DFT results

DFT (PBEsol) predicts that NbRu2 (space group I4/mmm) has a lowest optical phonon at the zone centre (negative if imaginary) of 74.55 cm⁻¹. DFT (PBEsol) predicts that the hafnium nickel germanide HfNiGe (space group F-43m) has a hole mass (harmonic mean over directions) of 0.531 m_e, a shear modulus (Hill average) of 91.02 GPa, a Young's modulus (Hill average) of 229.5 GPa, an elastic constant C11 of 275.5 GPa and an elastic constant C12 of 101.9 GPa. optB88-vdW gives Ti3CN2 (space group I4/mmm) (constrained to the Zr3CN2 lattice) a density of states within about 0.2 eV of the Fermi level of 0.472 states/eV per atom. PBEsol+SOC predicts that LaB6 (space group Pm-3m) has a density of states within about 0.2 eV of the Fermi level of 0.129 states/eV per atom.